With DD-RSH-CAM, we obtain for Pd_{Ga} in tetragonal ordered Ga0.5Al0.5Sb (P-4m2) (alloy with ordered site occupancies) (remark: a further charge may be stable) a lowest thermodynamically stable charge state of -2 e.